transition-state theory on r2SCAN+rVV10 gives the reaction O-SbI2* + H2O → O-SbI(OH)* + HI (co-reactant's ligand exchange; following O-H* + SbI3 → O-SbI2* + HI; the grafted Sb is bonded to one O of the surface) on hydroxylated (101) surface of α-cristobalite SiO2, 4.9 OH nm⁻², all single silanols (in-plane supercell area 1.63 nm²) (remark: this method missed its lab check on barriers; a lower path may exist; the products lie above the transition state) a log10 of the reaction rate per free site in s⁻¹ from the gas at 1 Torr and 100 °C of -2.4, a log10 of the reaction rate per free site in s⁻¹ from the gas at 1 Torr and 200 °C of -1.7, a log10 of the reaction rate per free site in s⁻¹ from the gas at 1 Torr and 300 °C of -1.2, a log10 of the reaction rate per free site in s⁻¹ from the gas at 1 Torr and 400 °C of -0.8, a base-10 logarithm of the rate constant (s⁻¹) at 100 °C, with the adsorbed state as the initial state of -0.6 and a base-10 logarithm of the rate constant (s⁻¹) at 200 °C, with the adsorbed state as the initial state of 2.0.